DFT results

Experimentally, unstrained SiO2 (quartz, P3121) has a band gap of 9.0 eV (approximate). Calculations on α-quartz silica (space group P3$_1$21, No. 152) (biaxially strained by -3% in the (0001) plane, cell otherwise fixed) with DFT (PBEsol) yield a calculated band gap of 5.90 eV.
Calculations on PtLi$_2$H$_4$ (space group I4/mmm, No. 139) with DFT (r2SCAN) (remark: doubtful: it includes the strain energy of another functional's geometry) yield a formation energy of -0.49 eV/atom.
Calculations on PtRu$_5$ (space group P$\bar{6}$m2, No. 187) (+0.75% biaxial strain parallel to (0001)) with DFT (PBE) yield a lattice constant a of 2.755 Å, a lattice constant c of 13.00 Å, a density of 13.62 g/cm³, a mean distance to the nearest neighbour of 2.646 Å, a shortest distance from Ru to its first shell of neighbours of 2.612 Å and a longest distance from Ru to its first shell of neighbours of 2.778 Å.
Calculations on ordered Ge$_{0.75}$Si$_{0.25}$ (space group P$\bar{6}$m2, No. 187) (uniaxial [0001] strain of +1%) with Tersoff (force field) (remark: without LO-TO splitting) yield a highest zone-center phonon of 489 cm-1.